formula	space group	case	theory	N(E) within ~0.4 eV of E$_F$ [states/eV per atom]
C$_3$Hf$_4$S	R$\bar{3}$m	C$_{S}^{0}$, 32-site supercell	PBEsol	0.222
IrSn$_2$	Fm$\bar{3}$m	In$_{Ir}$, site fraction 1/8	optB88-vdW	0.357
Ba$_2$Bi$_5$Ga	I4mm	V$_{Ga}^{0}$, 32-site supercell	LDA	0.532
Pd5Au2Cu	I4/mmm	neutral Cu-on-Au antisite, 32-atom cell	r2SCAN	0.946
Al$_6$TiW	C2/m	-	SCAN	0.265
Rh$_3$S$_8$	R$\bar{3}$	S$_{i}^{0}$, 33-site supercell	r2SCAN	0.358
Mo$_4$Nb$_3$W	P4/mmm	-	rMS-RPBEl	0.571
MnP-type PtSi	-	-	SOGGA	0.245
TiNb2Si2	P4/mbm	In substituting for Si, 1 in 12	rev-vdW-DF2	0.388
Co$_3$Si$_2$	P$\bar{3}$m1	Al$_{Si}$, site fraction 1/12	PBEsol	0.601
Cu$_5$Mg	F$\bar{4}$3m	V$_{Cu}^{0}$ (6-fold site), 48-site supercell	HSE06	0.274
Al$_3$NiPtRh	P4mm	Ge$_{Al}$ (next to 6 Al, 4 Pt and 4 Rh), site fraction 1/12	PBEsol	0.412
Al$_4$Ir$_3$Pt	Pmmm	-	MS-PBEl	0.239
BaCu$_2$Ge$_2$Y	P$\bar{3}$m1	-	LDA	0.460
MoN$_2$Zr	R$\bar{3}$	Hf$_{Zr}$ (site 2 of 2), site fraction 1/12	HSE06	0.217
LaZnNiGe2	I-4m2	In substituting for Zn, 1 in 5	optB88-vdW	0.283